DFT results

Calculations on Pd4Si (Fdd2, no. 43) with WC yield a mean density of states in a window of roughly ±0.4 eV centred on E_F of 0.468 states/eV per atom. Calculations on a neutral Sn vacancy (site 5 of 5) in Sn5Ge9Si2 (Cm) (48-atom cell) with hybrid DFT (HSE06) yield a mean density of states in a window of roughly ±0.4 eV centred on E_F of 0.142 states/eV per atom. Calculations on a neutral gold interstitial in Yb5Au3 (I4/mcm, no. 140) (supercell of 32 atoms) with TM yield a mean density of states in a window of roughly ±0.4 eV centred on E_F of 0.498 states/eV per atom. With rev-vdW-DF2, we obtain for Sn2S3Te (P3m1, no. 156) a mean density of states in a window of roughly ±0.4 eV centred on E_F of 0.295 states/eV per atom. Calculations on substitutional lead on the tin site (8-fold site) in Co3Sn2Se2 (R-3m, no. 166) (substitution level 1/8) with DFT-PBEsol yield a mean density of states in a window of roughly ±0.4 eV centred on E_F of 0.663 states/eV per atom, a degree of spin polarisation around E_F of 6.17 %, a total spin moment per cell of 2.888 Bohr magnetons and a maximum site-projected spin moment of 0.263 Bohr magnetons. With TM, we obtain for neutral iron on the cobalt site (next to 12 Co) in FeCo7 (Fm-3m, no. 225) (supercell of 32 atoms) a mean density of states in a window of roughly ±0.4 eV centred on E_F of 0.884 states/eV per atom, a degree of spin polarisation around E_F of -63.72 %, a total spin moment per cell of 58.9 Bohr magnetons and a maximum site-projected spin moment of 2.664 Bohr magnetons. With DFT (r2SCAN), we obtain for a neutral tin interstitial in Ba2LaPd4Sn3 (P-4m2, no. 115) (supercell of 30 atoms) a mean density of states in a window of roughly ±0.4 eV centred on E_F of 0.542 states/eV per atom. Calculations on MgPt5As (P4/mmm, no. 123) with DFT (LDA) yield a mean density of states in a window of roughly ±0.4 eV centred on E_F of 0.446 states/eV per atom. With MS-PBEl, we obtain for a neutral tungsten vacancy in W2Si (I4/mcm, no. 140) (supercell of 24 atoms) a mean density of states in a window of roughly ±0.4 eV centred on E_F of 0.562 states/eV per atom. Calculations on substitutional yttrium on the scandium site (11-fold site) in Sc6RuTe2 (P31m, no. 157) (substitution level 1/18) with r2SCAN+SOC yield a mean density of states in a window of roughly ±0.4 eV centred on E_F of 0.828 states/eV per atom. Calculations on a neutral Ti-on-Hf antisite (site 2 of 2) in Hf3TiN4 (P4/mmm) (32-atom cell) with DFT (r2SCAN) yield a mean density of states in a window of roughly ±0.4 eV centred on E_F of 0.381 states/eV per atom. With r2SCAN+SOC, we obtain for substitutional germanium on the aluminum site (8-fold site) in TiCo2Al3 (P4/mmm, no. 123) (substitution level 1/12) a mean density of states in a window of roughly ±0.4 eV centred on E_F of 0.568 states/eV per atom.